Calculated properties

| compound | space group | case | theory | result |
|---|---|---|---|---|
| In3Ga2P2Sb3 | C2 | -1.6% biaxial strain in the (010) plane | r2SCAN | lattice parameter a 13.43 Å; b 6.226 Å; c-axis lattice parameter 9.454 Å; density 5.385 g/cm^3; average nearest-neighbor distance 2.502 Å; minimum first-shell distance around Sb 2.630 Å |
| Mg2PbSiAs4 | I-4 | - | r2SCAN | lattice parameter a 6.018 Å; c-axis lattice parameter 11.58 Å; density 4.623 g/cm^3; average nearest-neighbor distance 2.469 Å |
| Ta8Au | I4/mmm | - | r2SCAN | lattice parameter a 9.669 Å; c-axis lattice parameter 3.446 Å; density 16.95 g/cm^3; average nearest-neighbor distance 2.838 Å |
| Mg2HgZn2O5 | R3m | at 12 gigapascals | r2SCAN | lattice parameter a 3.167 Å; c-axis lattice parameter 40.62 Å; density 6.495 g/cm^3; average nearest-neighbor distance 1.932 Å; minimum first-shell distance around O 1.882 Å; maximum distance from O to its first-shell neighbors 2.170 Å |